orthorhombic Ag₄Au₃Ga (Immm)
functional: r2SCAN meta-GGA
number of electrons in occupied 4p states per Ga atom: 2.5
EF-referenced center of mass of the occupied Ga 4p partial DOS: -3.72 eV

TlCdBr2F (P21/m)
functional: r²SCAN+rVV10
number of electrons in occupied 6s states per Tl atom: 1.9
centroid of the occupied Tl 6s PDOS (E_VBM = 0): -2.47 eV
number of electrons in occupied 6p states per Tl atom: 0.5
centroid of the occupied Tl 6p PDOS (E_VBM = 0): -2.24 eV
number of electrons in occupied 4d states per Cd atom: 10
centroid of the occupied Cd 4d PDOS (E_VBM = 0): -7.04 eV